Computed values

Within transition-state theory on RPBE//r²SCAN+rVV10, the reaction NH2* + H* → NH3(g) (recombinative desorption) at two neighbouring top atoms (Ga-NH2 and Ga-H) on (0001)-oriented GaN with an otherwise H-terminated surface and one Al in place of the nearest top atom of the same kind that is not bound to the reacting site (H on 3 of every 4 surface atoms, 1.05 nm² slab cell) (remark: r2SCAN+rVV10 missed its lab check on barriers; the products lie above the transition state; the surface rearranged as it relaxed) is found to have a log10 k (s⁻¹) for barrier crossing from the initial state of the path, 700 °C of 6.6, a log10 k (s⁻¹) for barrier crossing from the initial state of the path, 900 °C of 7.8 and a log10 k (s⁻¹) for barrier crossing from the initial state of the path, 1100 °C of 8.7. Within transition-state theory on ωB97M-V//r²SCAN+rVV10, the reaction O-H* + Si2H6 → O-SiH3* + SiH4 (first ligand exchange) on α-cristobalite SiO2(101) terminated by 4.9 non-geminal single silanol groups per nm² (1.63 nm² surface cell) (remark: r2SCAN+rVV10 missed its lab check on barriers; a lower path may exist) is found to have a log10 k (s⁻¹) for barrier crossing from the adsorbed state, 300 °C of -4.2 and a log10 k (s⁻¹) for barrier crossing from the adsorbed state, 400 °C of -1.9.